Calculated properties

compound  symmetry  case  theory  remark  result
Al₈PAs₅Sb₂  Cm, no. 8  neutral antisite As on the Al sublattice (site 8 of 8), 48-atom cell, μi = μi(pure element)  LDA  doubtful: it includes the strain energy of another functional's geometry  defect formation enthalpy ΔHf 1.61 eV
LaIrSbO₆  P312, no. 149  neutral interstitial O, 27-atom host supercell  r2SCAN+D3(BJ)  -  average DOS within approximately ±0.4 eV of the Fermi level 0.180 states/eV per atom; spin polarization near the Fermi level -69.06 %; total spin magnetic moment of the cell 3 μ_B; maximum atom-resolved spin moment 0.539 μ_B
Sc₅Ge₃  Fmmm, no. 69  substitutional Mo on the Sc site (14-fold site), 1/20 substitution  r2SCAN  -  unit-cell edge length a 10.08 Å; lattice parameter b 10.07 Å; unit-cell parameter c 12.51 Å; average distance from the dopant site to its 14 nearest neighbors 3.014 Å; relative change in volume per atom -1.805 %
CaF2  Fm-3m  Pb substituting for Ca, 1 in 16  HSE06  -  unit-cell edge length a 5.500 Å; average distance from the dopant site to its 8 nearest neighbors 2.503 Å; relative change in volume per atom 1.812 %
CaRuFeSi2  I-4m2  -  r2SCAN+rVV10  -  average DOS within approximately ±0.4 eV of the Fermi level 0.681 states/eV per atom
TiNb₂V₃N₆  P1, no. 1  neutral vanadium vacancy (site 3 of 3), 36-atom cell, μi = μi(pure element)  MS1  doubtful: it includes the strain energy of another functional's geometry  defect formation enthalpy ΔHf -0.22 eV
MgPd₂Ga  P4/mmm, no. 123  neutral Mg vacancy, 32-atom cell, μi = μi(pure element)  PBEsol  -  defect formation enthalpy ΔHf 1.86 eV
CsCl-type TiRu  -  substitutional Nb on the Ti site, 1/16 substitution  r2SCAN  -  average DOS within approximately ±0.4 eV of the Fermi level 0.303 states/eV per atom